DFT results

Cs$_3$CrO$_4$ [Pnma]; r2SCAN+U (remark: the magnetic order is undecided); largest atomic moment 0.77 μB; magnetisation 0.06 T; lead of parallel spins over the best other order 0.0 meV per magnetic atom
Os$_2$MnGe [Fm$\bar{3}$m]; r²SCAN; net magnetic moment 0.00 μB/atom